Computed values

ordered Sn1.5Ge0.5SiN4 (Imm2) (-2.4% biaxial strain parallel to (010), zero out-of-plane strain) was studied in DFT-PBEsol, where its electron band mass equals 0.23 m0.